{"formula": "Mg2Pd4InSn", "sg": "R-3m", "case": "(11-20) surface", "xc": "r²SCAN", "workfunction [eV]": 4.31}
{"formula": "V2Ru", "sg": "I4/mmm, tetragonal", "xc": "r²SCAN", "magnetic moment [Bohr magnetons per atom]": 0.00}
{"formula": "CuZn2AlS4", "sg": "Pmn2_1, orthorhombic", "xc": "r²SCAN", "volume [Å^3/atom]": 19.0}
{"formula": "B2F4", "sg": "P2_1/c, monoclinic", "xc": "r2SCAN+rVV10", "magnetic moment [Bohr magnetons per atom]": 0.00}
{"formula": "Rh3Pt4As10P4", "sg": "P2_1/c, monoclinic", "xc": "r²SCAN", "calculated energy band gap [eV]": 0.00}
{"formula": "15R-SiC", "sg": "R3m", "lab value": "SiC (3C, F-43m): smallest direct gap 6.0 eV (298 K)", "xc": "HSE", "calculated smallest valence-to-conduction band separation at the same k-point [eV]": 4.26}
{"formula": "Mg6AsPN2", "sg": "I-42m", "xc": "r2SCAN+rVV10", "volume [Å^3/atom]": 14.6}
{"formula": "CrNbO4", "sg": "Pbcn, orthorhombic", "xc": "r2SCANh", "maximum local moment m_max [μB]": 2.38, "μ_0M_s [T]": 0.00, "FM stabilisation energy against the most favourable competing order [meV per magnetic atom]": -34}
{"formula": "Zr2Ni7", "sg": "Fmmm", "xc": "r²SCAN", "calculated energy band gap [eV]": 0.00}
{"formula": "Mn3Sb", "sg": "P6_3/mmc, hexagonal", "xc": "r²SCAN", "density [g cm⁻³]": 7.20, "energy above the convex hull of competing phases [meV per atom]": 101, "E_coh per atom [eV/atom]": 3.09, "density of states at the Fermi level [per eV per atom]": 0.69}
{"formula": "Ba2Ir9Al9", "sg": "P4/nmm, tetragonal", "xc": "r2SCAN+rVV10", "density [g cm⁻³]": 11.11}
{"formula": "Ti7O13", "sg": "C2/m, monoclinic", "case": "(101) facet", "xc": "r²SCAN", "E_surf [J/m²]": 0.65}
{"formula": "LaZr2Pt", "sg": "P4_2/n, tetragonal", "xc": "r²SCAN", "area-weighted mean surface energy from the Wulff construction [J/m²]": 1.03, "percentage of total facet area from the dominant form in the equilibrium morphology [%]": 52, "equilibrium crystal shape (ECS) flatness": 1, "elongation of the Wulff polyhedron": 1.2, "degree of sphericity of the equilibrium crystal habit": 0.91, "formation energy ΔEf for a 5 nm crystallite [eV/atom]": -0.279}
{"formula": "Ti20SbS36", "sg": "P-3m1, trigonal", "xc": "r²SCAN", "volume [Å^3/atom]": 19.8}
{"formula": "Fe7PtZr8F48", "sg": "C2/m", "xc": "r2SCAN+U", "remark": "the magnetic order is undecided", "maximum local moment m_max [μB]": 3.50, "μ_0M_s [T]": 0.05, "FM stabilisation energy against the most favourable competing order [meV per magnetic atom]": -0.8}
{"formula": "La2MgNiO6", "sg": "R-3", "xc": "HSE", "calculated energy band gap [eV]": 2.67}